DFT results

* Sc₅ZrN₄ in Cm: DFT-PBEsol bulk modulus 149 GPa
* SrCa2CdO4 in Cmmm: DFT-r2SCAN formation energy -2.65 eV/atom